crystal & symmetry & case & method & result \\
\hline
Dy30O43(SO2) & P-1 & no spin & r²SCAN & density 8.93 g/cm³ \\
LaNiRuGe$_2$ & P4/nmm, #129 & - & r²SCAN & density 8.13 g/cm³; energy relative to competing phases 12 meV per atom; cohesive energy E$_c$ 5.24 eV atom⁻¹; density of states at the Fermi level 0.63 per eV per atom \\